First-principles data

BaTm2ZnO5 (Pnma) / r2SCAN0 (remark: of the electrons alone, at long wavelengths) / refractive index: 1.94 / birefringence: 0.0113
Ag2In2GeSe6 (Cc), after r2SCAN+rVV10 structural relaxation / CAM-B3LYP / calculated band gap: 3.88 eV [expt.: optical gap = 1.55 eV (single crystal, 300 K)]